Simulation summary

| Formula | Symmetry | System | Functional | Remark | Result |
|---|---|---|---|---|---|
| ZrSnS4 | Pmn21 | indium substituting for tin, 1 in 4 | DFT-LDA | doubtful: it includes the strain energy of another functional's geometry | energy of substitution 0.41 eV |
| Rb4KF5 | Immm | neutral interstitial fluorine, 30-atom cell | r2SCAN meta-GGA | - | greatest distance moved by any host atom 0.344 angstrom |
| Mg5LaAg4 | P4/mmm | neutral silver vacancy defect (site 1 of 2), 40-atom cell | r2SCAN+D3(BJ)-ATM | - | mean density of states in a window of roughly ±0.4 eV centred on E_F 0.430 states/eV per atom |
| NbTi2C3 | P-3m1 | (10-10) slab, 13.3 Å film | HSE06 hybrid DFT | doubtful: it includes the strain energy of another functional's geometry | surface formation energy 3.88 J/m^2 |
| SnGeS2Se2 | P21/m | sheet, 4 layers | rVV10 | doubtful: the gap is so narrow that the bands may be inverted | electron band mass 0.24 mₑ |
| KMgSbCl6 | P312 | (11-20) slab, 13.4 Å film | DFT (PBEsol) | - | surface formation energy 0.18 J/m^2 |
| KP2BiSe6 | P21 | Ge substituting for Bi, 1 in 4 | r2SCAN+rVV10 | - | total magnetic moment per cell 1 μ_B; maximum spin magnetic moment on a single atom 0.181 μ_B |
| HfSb2 | Pnnm | (010) surface, 3.7 Å film | r2SCAN+SOC | - | vacuum work function 4.11 eV |